Calculated properties

1. aqueous [Hf(H3SiO4)(OH)5]²⁻, octahedral, singlet, ligand bound by 1 O, protonated at O ×3; ligand, in any protonation state: silicate: ωB97M-V/SMD//B3LYP-D4 with no outer waters Hf–O(ligand) Wiberg bond index 0.57, lowest Hf–OH Wiberg bond index 0.54, highest Wiberg bond index (WBI) between Hf and a hydroxide ligand 0.68